Simulation summary

PbSnO2 (#99), ultrathin sheet, 1 layer / rev-vdW-DF2 (remark: doubtful) / valence band maximum below the vacuum level 5.81 eV
Hg2P3Cl (C2/c) / PBEsol / atomic volume 21.6 Å³ per atom
GaZnAlO4 (#160) / HSE06@PBE / computed largest energy gap near the Fermi level 3.854 eV / computed E_LUMO − E_HOMO 3.854 eV
Fe5Rh4Co (#83), Pt substituting for Fe (Pt_Fe) (8-fold site), 6.67% Pt / PBE / lattice parameter a 6.687 Å / c lattice constant 2.975 Å / mean dopant-site bond length (CN = 8) 2.703 Å / volume change per atom 1.092 %
Zn6SSe3Te2 (#156) / PBE / lattice parameter a 4.128 Å / c lattice constant 20.21 Å
ordered InSe0.5S0.5 (#8), ultrathin sheet, 2 layers / PBE+D3(BJ) / energy of cleavage 0.30 J/m²
AgPb (Pm-3m), (110) surface, 10.3 Å film / PBE / average DOS within approximately ±0.2 eV of the Fermi level 0.516 states/eV per atom
In2Ga2SSe3 (Cm), sheet, 2 layers / PBE+D3(BJ) / mean NN distance 2.481 Å / z_max − z_min of the atomic positions 13.33 Å / average layer spacing d_avg 8.123 Å
Hg2SSe (P3m1), (11-20) surface, 8.5 Å film / PW91 (remark: doubtful: it includes the strain energy of another functional's geometry) / surface energy 0.11 J/m²
AlInGaPSb2 (#4), neutral Sb-on-P antisite (Sb_P), 24-atom cell, from the pure elements / PBEsol / defect formation energy 0.50 eV
Sn2Si4C5Ge (#8), neutral native C interstitial (C_i), 36-atom cell / LDA / average DOS within approximately ±0.4 eV of the Fermi level 0.117 states/eV per atom
ZrNbB4 (#47) / PET-MAD-S 1.6 (machine-learned potential) / atomic volume 9.8 Å³ per atom
GeHfSiO6 (#3) / PBE / computed E_gap 4.33 eV
CsCrAs2Te7 (C2) / SCAN / computed E_gap 0.36 eV
D022 titanium trialuminide (1 0 0) surface, 3.8 Å film / PBEsol / average DOS within approximately ±0.2 eV of the Fermi level 1.065 states/eV per atom
Co2FeSi (Fm-3m), (110) surface, 4.0 Å film / LDA / vacuum work function 4.56 eV